Al [Fm-3m], Cd on Al's site by r2SCAN meta-GGA => point-defect relaxation volume from a 216-site supercell calculation 7.4 Å3, shortest defect–Al distance 2.88 Å
an adlayer of CH3O on Si-terminated ZrSi2(021) (axes c < a < b), 0.92 nm² cell by RPBE//rev-vdW-DF2 (remark: not checked against measurements; the surface itself rearranges; lies above a mixture of thinner and denser layers in rev-vdW-DF2) => ΔE$_f$ per adsorbate at θ = 4.4 nm⁻² (ref. CH$_4$(g), H$_2$O(g), H$_2$(g)) 0.56 eV
monoclinic HfO$_2$ [No. 14], hafnium-site osmium (OsHf), net spin 1 μB at charge +3 and 2 μB at charge +2 by HISS => generalised configuration coordinate offset ΔQ between the +3 and +2 charge states 2.24 amu^½ Å, largest atom displacement on changing charge state, +3/+2 0.12 Å
amorphous InGaZnO4 of low density (5.53 g/cm³), Zn atom (bonded to 4 O; 3.50 Å from the defect) at interstitial H (charge -1; as a hydroxyl; nearest metals Ga at 2.4 Å, Zn at 2.5 Å, Ga at 2.7 Å, In at 2.9 Å and Zn at 3.0 Å) by r2SCAN meta-GGA (remark: not checked against measurements; a learned potential made the glass; metals trap two of the electrons, and in HSE06 such forms are almost never as stable as charge +1; includes a lasting rearrangement of the glass; without the cell's charged background, about 0.2 eV higher per unit of positive charge; with the core hole its sign may differ) => initial-state Zn 1s core-level binding energy shift relative to the Zn average in the defect-free film -0.06 eV, Zn 1s binding energy shift in the initial-state approximation, relative to the same atom without the defect -0.05 eV
amorphous 3:1:2 indium-gallium-zinc oxide, O atom (bonded to 2 In and 1 Zn at 1.99 to 2.07 Å), defect-free, quenched sample 6 by r²SCAN with semicore states (remark: such values missed their lab check; a learned potential made the glass) => C_Q (e²qQ/h) of ¹⁷O -4.44 MHz
activated complex of the gas-phase reaction between SiCl$_3$(CH$_2$CH$_2$CH$_3$) and Si(OOH)(OSiH$_3$)$_3$ yielding Si(OSiH$_3$)$_3$(OOSiCl$_2$(CH$_2$CH$_2$CH$_3$)) and HCl, singlet path; second reactant: a molecular model of a hydroperoxide; surface modeled: silica by ωB97X-D3(BJ) => forming H–Cl bond length 1.77 Å, forming-bond H-Cl Mayer BO 0.31
aluminum vacancy on a D022-structured Al$_3$Hf surface with (101) orientation and an outermost Al layer, ideal cut, lowest-energy termination by PBEsol + transition-state theory with r²SCAN vibrations (remark: the same calculation in r2SCAN missed its lab check on pure metals' adatoms) => log10[D$_d$ (cm²/s)] across [010] at T = 300 °C -8.0, log₁₀ δD (surface mass transport, cm³/s, 100 °C, across [010], stoichiometric) -22.6, log₁₀ δD (surface mass transport, cm³/s, 300 °C, across [010], stoichiometric) -18.0, log₁₀ δD (surface mass transport, cm³/s, 400 °C, across [010], stoichiometric) -16.7
cluster of 3 Au atoms on Cu(111), lowest form found, unreacted with the surface by RPBE (remark: the same calculation in r2SCAN+rVV10 missed its lab check) => E$_b$ = [n E$_{adatom}$/slab − E$_{cluster}$/slab − (n − 1) E$_{slab}$]/n 0.03 eV, reaction energy for cluster(N) → cluster(N−1) + isolated adatom, all adsorbed 0.14 eV, formation energy per atom relative to the bulk metal -0.03 eV, cluster binding energy per atom with respect to atoms in vacuum (> 0 if bound) 2.48 eV
amorphous SiO$_2$ with 4.1 OH/nm², reaction O-H* + Ta(NMe2)5 → O-Ta(NMe2)4* + HNMe2 (Ta(NMe2)5 = pentakis(dimethylamido)tantalum) at a full inhibitor layer of acetic acid (bound by AcOH + OH* → C2H3O2* + H2O; 3.4 per nm²), less one molecule per cell,, 1.45 nm² cell by HSE06-D3(BJ)//r²SCAN+rVV10 (remark: not checked against measurements; from a constrained structure, not a true saddle; one patch of a glass that a learned potential made; the slab has a lower form) => transition-state energy relative to the separated reactants -0.40 eV, activation energy from the adsorbed state 0.49 eV, shift of the transition-state energy by the inhibitor, inhibited less uninhibited surface, each at its best site 0.84 eV
Ru(0001) with adsorbed Ru(CH$_3$CH) by rev-vdW-DF2 => shortest Ru_ads–Ru_surf distance 2.37 Å, shortest C–Ru bond length between adsorbate and surface 2.09 Å, internal Ru-C bond length of the adsorbate 2.01 Å, maximum C–H bond distance in the adsorbate 1.11 Å, intra-adsorbate C–C bond length 1.51 Å
tetragonal P42/nmc ZrO$_2$ with Sn substituting 6.25% of the cations, stress-free, one quasi-random Zr30Sn2O64 cell by DFT-LDA (remark: the same calculation in r2SCAN+rVV10 missed its lab check) => average low-frequency dielectric constant at constant strain 47.4, smallest principal component of the clamped static dielectric tensor 28.4, second-largest principal static permittivity at constant strain 55.1, maximum principal static dielectric constant, strain-clamped 58.7
the gas-phase reaction In(allyl)Me2 → InMe2 + allyl by ωB97M(2)//PBE0-D3(BJ) (remark: not checked against measurements) => ΔH$_{diss}$(298 K) of the bond 209.5 kJ mol⁻¹
cubic ZrN, arsenic–vacancy complex (AsN–VN), in the lowest form on its migration path by r2SCAN meta-GGA (remark: a rival form or path lies close; not checked against measurements) => V$_{rel}$ 15.4 Å3
clean (110) surface of molybdenum, N atom (bonded to 2 C and Ti, and to Mo of the surface; one of 3 alike) of intact adsorbed Ti(NMe2)4, coverage 0.89 per nm² by RPBE ΔSCF on r²SCAN+rVV10 geometries (remark: its lab check passed, but had no case like this) => nitrogen 1s electron binding energy below the Fermi level after calibration against a single experimental peak 398.64 eV
amorphous 10:1:1 indium-gallium-zinc oxide, O atom (bonded to 4 In; 3.57 Å from the defect) at interstitial H (charge -1; as H on metal; nearest metals In at 1.8 Å, In at 1.9 Å, Ga at 3.1 Å, Ga at 3.3 Å and In at 3.3 Å) by LAK on r²SCAN geometries (remark: such values missed their lab check; a learned potential made the glass; usually not the lowest form at this charge; includes a lasting rearrangement of the glass) => C_Q (e²qQ/h) of ¹⁷O 2.51 MHz
surface reaction Al(acac)(CH$_3$)(ads) → Al(CH$_3$)(ads) + acac(ads) on Al$_3$Sc(111) with Al/Sc termination, acac: acetylacetonate by rev-vdW-DF2 (remark: this method missed its lab check; DFT didn't follow the whole path) => intrinsic activation energy of the surface step, from the adsorbed reactant 0.47 eV
gaseous Ti(OtBu)3⁻, singlet, anion of: tris(tert-butoxo)titanium by ωB97X-D3(BJ) => zero-point energy E$_{ZP}$ 10.231 eV
diamond (C), substitutional zinc (ZnC), charge -2, no free-carrier scattering by HSE06 (partly with r²SCAN force constants) + T-matrix and Boltzmann transport (remark: the same calculation in r2SCAN missed its lab check on dopants that give free carriers; rough, as it's largely extrapolated to long waves; from a small supercell, whose images affect the defect strongly) => lattice thermal conductivity at 300 K for a defect concentration of 1 × 10²¹ cm⁻³ 191 W/mK
bilayer H-MoTe$_2$ with 3R-type AbA BcB stacking, under a vertical pressure of 0.5 GPa, sites lettered from the bottom, anions in capitals by r²SCAN+rVV10 (remark: not checked against measurements) => calculated energy band gap 1.10 eV
clean NiAl(110), surface Al atom (bonded to 6 Ni and 3 Al, and to N of the adsorbate; 0.2 Å above the adsorbate-free surface's top heavy atom) beside intact adsorbed SiH3(NMe2), coverage 1.08 per nm² by r²SCAN ΔSCF on r²SCAN+rVV10 geometries (remark: its lab check passed, but had no case like this; its calibration, in a metal, may not carry over) => aluminum 2p3/2 electron binding energy below the Fermi level after calibration against a single experimental peak 72.84 eV
gas-phase dissociative electron attachment e⁻ + SbMe2(iPr) → SbMe(iPr) + CH3⁻ by r²SCAN-D4//ωB97X-D3(BJ) (remark: not checked against measurements) => reaction threshold energy from thermochemistry at 0 K 2.44 eV
bixbyite In$_2$O$_3$, indium-site scandium (ScIn), C2-symmetric In site, neutral by HSE06 hybrid DFT => on-site force constant of Sc along the softest direction 13.2 eV/Å², middle eigenvalue of the on-site force-constant matrix of Sc 15.4 eV/Å², on-site force constant of Sc along the stiffest direction 16.1 eV/Å²
one Mo adatom on unsupported graphene with a four-atom hole (a C and its three first neighbours) whose 6 dangling bonds are each passivated by one H by HSE06+rVV10 on r²SCAN+rVV10 geometries (remark: the same calculation in r2SCAN+rVV10 missed its lab check; may not be converged) => saddle-point energy for permeation relative to the free atom -1.31 eV, saddle-point energy for permeation through the sheet, relative to an adatom on the pristine sheet -1.04 eV
isolated GaN(100) slab of 6 cation planes built from the B1 (Fm-3m) phase, bare by HSE06 on r²SCAN+rVV10 geometries (remark: not checked against measurements; the k-mesh can miss a band edge) => ionisation energy (mean of both faces) 5.12 eV, χ (mean of both faces) 3.77 eV, calculated energy band gap (counting any surface states) 1.34 eV
4H-SiC (P63mc) with N on 2.08% of the Si sites (1.0×10²¹ cm⁻³), periodic array of neutral dopants, site beside 4 C (hexagonal), at the undoped r2SCAN lattice, site symmetry 3m, no spin-orbit coupling by LAK on r²SCAN geometries (remark: not checked against measurements; another form is close in energy, and other methods may prefer it) => magnetic moment per impurity atom 1 μB, μ(N) 0.23 μB, magnetic moment on the neighbours of N 0.28 μB
a 3-atom Sn cluster on bare TiN(111), ending in Ti, lowest form found, unreacted with the surface by RPBE (remark: the same calculation in r2SCAN+rVV10 missed its lab check; a much lower form may have been missed; the slab's magnetism may be an artefact) => cluster binding energy per atom with respect to atoms in vacuum (> 0 if bound) 3.94 eV
N-doped Si$_3$Ge (P-4m2, 1.5×10²¹ cm⁻³, 12.5% of Ge sites substituted), ordered alloy, periodic array of neutral dopants, at the undoped r2SCAN lattice, site symmetry m, no spin-orbit coupling by TASK on r²SCAN geometries (remark: not checked against measurements; another form is close in energy, and other methods may prefer it) => energy of the conduction valley at 0.33 of the way from Γ to Z relative to the band edge (undoped host) 0.254 eV
O2 adsorbed on Si0.5Ge0.5(100)-(2×1), with one Cl on each dimer atom, coverage 0.82 per nm², intact by r²SCAN+rVV10 (remark: one random arrangement of the alloy; at best metastable, as a reacted form is lower in r2SCAN+rVV10; a bond of the surface opens) => Bader net charge on the adsorbed molecule or its fragments -1.70 e, vacuum level shift upon adsorption -0.15 eV, absolute Hirshfeld spin moment of the adsorbate 0.00 μB
orthorhombic Hf$_{0.5}$Zr$_{0.5}$O$_2$(100) film on an amorphous Al$_2$O$_3$ substrate, O atom (bonded to 1 H at 0.98 Å, 2 Al at 1.86 to 1.97 Å and 1 Zr at 2.69 Å; bonded to the added H; 1.2 Å into the amorphous Al2O3 from the interface) at interstitial H (charge +1; 1.5 Å into the amorphous Al2O3 from the interface) in a stack by HSE06 hybrid DFT (remark: one small model of the interface; the alloy is an ordered stand-in) => ground-state intrinsic atomic orbital charge q$_{IAO}$ of O -0.76 e
reaction 3 Ir(CH2CHCH2)3(g) + 10 SiH3Cl(g) → Ir3Si5(s) + 9 CH3CHCH2(g) + 5 SiCl2(g) + 21/2 H2(g) by optB88-vdW//rev-vdW-DF2 (remark: this method missed its lab check, putting depositions too far uphill) => E$_{elec}$(products) − E$_{elec}$(reactants) -5.42 eV, thermodynamic driving force as ΔG of reaction at 200 °C, each gas at 1 bar -13.48 eV, thermodynamic driving force as ΔG of reaction at 300 °C, each gas at 1 bar -15.14 eV, thermodynamic driving force as ΔG of reaction at 400 °C, each gas at 1 bar -16.78 eV
an N vacancy near the interface of pseudomorphic Al0.25Ga0.75N on GaN(0001), 1.6 Å into the Al0.25Ga0.75N from interface 2, the N face, (000-1), of GaN against Al0.25Ga0.75N, at a site bonded to 1 Al + 3 Ga by TASK (remark: one site in one model; the same calculation in HSE06 missed its lab check) => energy of the +1/0 transition level relative to the valence-band edge of GaN 2.72 eV, energy of the 0/-1 transition level relative to the valence-band edge of GaN 2.88 eV
Cu$_2$O(100) with a bridging OH density of 5.6 nm⁻², as a model of the native oxide on Cu, inhibitor layer of trimethoxy(propyl)silane (bound by Si(nPr)(OMe)3 + H* → SiC5H13O2* + CH4O), 1.43 nm² cell by optB88-vdW//r²SCAN+rVV10 (remark: r2SCAN+rVV10 missed its lab check on layers' densities and losses; this layer may not form) => coverage-dependent reaction energy per added molecule (0 to 0.7 molecules per nm²) -0.93 eV, coverage-dependent reaction energy per added molecule (0.7 to 1.4 molecules per nm²) -1.13 eV, coverage-dependent reaction energy per added molecule (1.4 to 2.1 molecules per nm²) -0.68 eV, coverage-dependent reaction energy per added molecule (2.1 to 2.8 molecules per nm²) -0.09 eV